Within HSE06, TlLaTiO4 (P4/nmm) is found to have a theoretical minimum direct band gap of 3.35 eV, a mass density of 6.93 g/cc and an E_hull (compound itself excluded from the hull) of 34 meV/atom.